Calculated properties

zinc blende GaSb, H_i defect, defect charge of +1
functional: DFT (r2SCAN)
distance between H and its nearest Sb neighbour: 1.77 angstrom
distance between H and its nearest Ga neighbour: 1.80 angstrom
hydrogen–antimony separation for the 2nd through 4th closest neighboring antimony atoms: 3.42 angstrom
hydrogen–gallium separation for the 2nd through 4th closest neighboring gallium atoms: 3.48 angstrom